First-principles data

According to r²SCAN + SOC, tetragonal CsAuBr₃ perovskite (I4/mmm, No. 139) (remark: The undoped crystal's own electrons and holes change the coefficient by 10 μV/K or more up to 10¹⁹ per cm³ at 600 K and up to 10¹⁹ at 900 K, and the second set's often at heavier doping and lower temperature too. Those values hang on the gap, and on giving electrons and holes the same relaxation time. r2SCAN usually makes a gap too narrow. HSE06 gives these bands a gap of 0.72 eV) has an equilibrium electron-hole pair density of the undoped crystal at 300 K of 1e+16 cm⁻³, an equilibrium electron-hole pair density of the undoped crystal at 600 K of 1.4e+18 cm⁻³ and an equilibrium electron-hole pair density of the undoped crystal at 900 K of 9.9e+18 cm⁻³.
At the r²SCAN + SOC level, SrAu2P4 (Fddd) (remark: The undoped crystal's own electrons and holes change the coefficient by 10 μV/K or more up to 10¹⁸ per cm³ at 300 K, up to 10¹⁹ at 600 K and up to 10²⁰ at 900 K, and the second set's often at heavier doping and lower temperature too. Those values hang on the gap, and on giving electrons and holes the same relaxation time. r2SCAN usually makes a gap too narrow. HSE06 gives these bands a gap of 0.45 eV) shows an equilibrium electron-hole pair density of the undoped crystal at 300 K of 4.4e+17 cm⁻³, an equilibrium electron-hole pair density of the undoped crystal at 600 K of 1e+19 cm⁻³ and an equilibrium electron-hole pair density of the undoped crystal at 900 K of 3.8e+19 cm⁻³.
At the HSE06 + SOC level, tetragonal Au1 Cu1 Ga2 S4 (I4̄, No. 82) shows an equilibrium electron-hole pair density of the undoped crystal at 900 K of 2.1e+15 cm⁻³.
According to r²SCAN + SOC, rhombohedral Mg1 N2 Ti1 (R3̄m, No. 166) (remark: The undoped crystal's own electrons and holes change the coefficient by 10 μV/K or more up to 10¹⁸ per cm³ at 600 K and up to 10¹⁹ at 900 K, and the second set's often at heavier doping and lower temperature too. Those values hang on the gap, and on giving electrons and holes the same relaxation time. r2SCAN usually makes a gap too narrow. HSE06 gives these bands a gap of 1.27 eV) has an equilibrium electron-hole pair density of the undoped crystal at 300 K of 1.3e+14 cm⁻³, an equilibrium electron-hole pair density of the undoped crystal at 600 K of 1.9e+17 cm⁻³ and an equilibrium electron-hole pair density of the undoped crystal at 900 K of 3.1e+18 cm⁻³.